First-principles data

According to RPBE + harmonic transition-state theory on rescaled rev-vdW-DF2 geometries and vibrations, F diffusion into the Mo(111) surface (the most weakly bound atom of an adsorbed layer of 9.7 F atoms/nm² (5 per cell), with the others left on the surface, from its most stable site up to 2.15 Å deep to that 2.15 to 4.3 Å deep) (remark: not checked against measurements; metastable, as a structure with another adatom moved lies lower) has a log10 of the rate constant in s⁻¹ (200 °C) of 9.0, a log10 of the rate constant in s⁻¹ (300 °C) of 9.7 and a log10 of the rate constant in s⁻¹ (400 °C) of 10.2.